Calculated properties

* the gas-phase dissociative ionization e⁻ + ZnH(NEtMe) → ZnH + NEtMe⁺ (rearranged) + 2 e⁻: CCSD(T)//ωB97X-D3(BJ) (remark: not checked against measurements) thermochemical threshold energy at 0 K 8.49 eV
* electron-impact ion-pair formation from gas-phase SiCl₂(OH₂) producing SiCl₂⁻ and H₂O⁺: r²SCAN-D4//ωB97X-D3(BJ) (remark: not checked against measurements) thermochemical threshold energy at 0 K 11.51 eV
* reaction IF₅(g) + e⁻ → IF₄⁺(g) + F(g) + 2e⁻: ωB97M-V//ωB97X-D3(BJ) (remark: not checked against measurements) thermochemical threshold energy at 0 K 13.44 eV
* F atom elimination from ZrH₂F₂ upon gas-phase electron capture to leave the ZrH₂F⁻ anion: ωB97M-V//ωB97X-D3(BJ) (remark: not checked against measurements; a ground state's spin is unsure) thermochemical threshold energy at 0 K 6.16 eV
* gas-phase dissociative electron attachment e⁻ + TiF2(NMe2) → TiF(NMe2) + F⁻: CCSD(T)//ωB97X-D3(BJ) (remark: not checked against measurements) thermochemical threshold energy at 0 K 3.36 eV
* dissociative ionization of gaseous ReO₃Br into ReO₂Br + O⁺ + 2 e⁻ by electron impact: ωB97M-V//ωB97X-D3(BJ) (remark: not checked against measurements) thermochemical threshold energy at 0 K 19.49 eV
* gas-phase reaction e + SiH(OH)₃ → OH⁺ + SiH(OH)₂ + 2e: CCSD(T)//ωB97X-D3(BJ) (remark: not checked against measurements) thermochemical threshold energy at 0 K 18.76 eV
* gas-phase dissociative electron attachment e⁻ + AlH2(iBu) → AlH(iBu) + H⁻: CCSD(T)//ωB97X-D3(BJ) (remark: not checked against measurements) thermochemical threshold energy at 0 K 2.88 eV
* gas-phase dissociative electron attachment e⁻ + PtMe2 → PtMe⁻ + CH3: B2GP-PLYP-D3(BJ)//ωB97X-D3(BJ) (remark: not checked against measurements) thermochemical threshold energy at 0 K 1.19 eV
* gas-phase dissociative ionization e⁻ + BMe2(NH2) → BMe2 + NH2⁺ + 2 e⁻: B2GP-PLYP-D3(BJ)//ωB97X-D3(BJ) (remark: not checked against measurements) thermochemical threshold energy at 0 K 16.84 eV
* gas-phase dissociative ionization e⁻ + ZnCl(OMe) → ZnCl⁺ + OCH3 + 2 e⁻: B2GP-PLYP-D3(BJ)//ωB97X-D3(BJ) (remark: not checked against measurements) thermochemical threshold energy at 0 K 12.41 eV
* gas-phase dissociative ionization e⁻ + SiF3(NHMe) → SiF3⁺ + NHMe + 2 e⁻: r²SCAN-D4//ωB97X-D3(BJ) (remark: not checked against measurements) thermochemical threshold energy at 0 K 13.71 eV
* gas-phase ion-pair formation e⁻ + GeH3(NHtBu) → GeH3⁻ + NHtBu⁺ (rearranged) + e⁻: PBE0-D3(BJ)//ωB97X-D3(BJ) (remark: not checked against measurements) thermochemical threshold energy at 0 K 6.54 eV
* the gas-phase dissociative electron attachment e⁻ + SnMeEt → SnMe + C2H5⁻: ωB97M-V//ωB97X-D3(BJ) (remark: not checked against measurements) thermochemical threshold energy at 0 K 2.40 eV
* gas-phase ion-pair formation e⁻ + BCl2(NMe3) → BCl(NMe3)⁺ + Cl⁻ + e⁻: ωB97M-V//ωB97X-D3(BJ) (remark: not checked against measurements) thermochemical threshold energy at 0 K 6.77 eV
* gas-phase dissociative ionization e⁻ + BCl3(SMe2) → BCl3⁺ + Me2S + 2 e⁻: ωB97M-V//ωB97X-D3(BJ) (remark: not checked against measurements) thermochemical threshold energy at 0 K 12.06 eV
* gas-phase dissociative ionization e⁻ + isoprene → CH3CCH2⁺ + C2H3 + 2 e⁻, parent molecule: 2-methyl-1,3-butadiene: PBE0-D3(BJ)//ωB97X-D3(BJ) thermochemical threshold energy at 0 K 12.20 eV
* gas-phase dissociative electron attachment e⁻ + SnMe3I → SnMe3⁻ + I: ωB97M-V//ωB97X-D3(BJ) (remark: not checked against measurements) thermochemical threshold energy at 0 K 1.43 eV
* gas-phase dissociative ionization e⁻ + THF → C4H7O (SMILES [CH]1CCCO1) + H⁺ + 2 e⁻, parent molecule: tetrahydrofuran: CCSD(T)//ωB97X-D3(BJ) thermochemical threshold energy at 0 K 17.56 eV
* reaction AsH₂Cl(g) + e⁻ → AsH₂⁺(g) + Cl(g) + 2e⁻: r²SCAN-D4//ωB97X-D3(BJ) (remark: not checked against measurements) thermochemical threshold energy at 0 K 12.78 eV
* the gas-phase dissociative electron attachment e⁻ + Et2S → CH3CH2SCH2⁻ + CH3, parent molecule: diethyl sulfide: ωB97M-V//ωB97X-D3(BJ) (remark: not checked against measurements) thermochemical threshold energy at 0 K 2.88 eV
* the gas-phase dissociative electron attachment e⁻ + SnF(NH2)3 → Sn(NH2)3 + F⁻: ωB97M-V//ωB97X-D3(BJ) (remark: not checked against measurements) thermochemical threshold energy at 0 K 1.70 eV
* dipolar dissociation (DD) channel e⁻ + SbH₂(NH₂) → H⁻ + [SbH(NH₂)]⁺ + e⁻ (gas phase): ωB97M-V//ωB97X-D3(BJ) (remark: not checked against measurements) thermochemical threshold energy at 0 K 9.16 eV
* dipolar dissociation (DD) channel e⁻ + GeOBr₂ → O⁻ + [GeBr₂]⁺ + e⁻ (gas phase): r²SCAN-D4//ωB97X-D3(BJ) (remark: not checked against measurements) thermochemical threshold energy at 0 K 11.54 eV